trigonal MgTe (P3̄m1) was studied in HSE06+D3(BJ), where its computed band gap equals 2.4 eV. Experiment gives MgTe (phase not stated) a band gap of 3.6 eV.
monoclinic TiSeS₄ (P2/m) was studied in HSE06+D3, where its computed band gap equals 1.0 eV.
Li4Nb4SO7 (Cm) (+2.25% biaxial strain in the (001) plane, other dimensions held) was studied in BEEF-vdW, where its computed band gap equals 1.3 eV.
trigonal ScAgSe₂ (P3m1) was studied in evGW@r²SCAN, where its computed band gap equals 2.9 eV.
Within DFT-r2SCAN, monoclinic Ag₅SbTe₄ (C2/m) is found to have a computed band gap of 0.0 eV.
Within HSEsol, tetragonal BaHgAsF (P4/nmm) is found to have a computed band gap of 0.0 eV.
Within MS1, tetragonal Ga₂BiSb (P4̄m2) (P4̄m2 chemical order, 33% hetero-pairs) is found to have a computed band gap of 0.0 eV.
orthorhombic HgVS₂ (Pmc2₁) (ferromagnetic configuration) was studied in HISS, where its computed band gap equals 0.0 eV.
Within DFT-PBEsol, tetragonal ordered Mg₀.₅Cd₀.₅S (P4̄m2) is found to have a computed band gap of 1.9 eV.
Within r²SCANh, monoclinic PdS₂O₅ (C2/c) ((010) plane strained biaxially by +2.4%, remaining dimensions unchanged) is found to have a computed band gap of 2.1 eV.
Within SCAN, orthorhombic TiRu₄Ge₃ (Pmmm) is found to have a computed band gap of 0.0 eV.
Within DFT-HSE06, Si3GeC6 (Cm) is found to have a computed band gap of 1.3 eV.
orthorhombic O (Pnnm) was studied in evGW0@r²SCAN, where its computed band gap equals 8.3 eV.
monoclinic MgWSe₄ (P2/c) was studied in HSEsol, where its computed band gap equals 0.0 eV.
K2Li2TiSe4 (C222) was studied in B3PW91, where its computed band gap equals 3.2 eV.
Within DFT-r2SCAN, Be3Hg3SeTe5 (P3m1) (remark: doubtful: the gap is so narrow that the bands may be crossed or inverted) is found to have a computed band gap of 0.0 eV.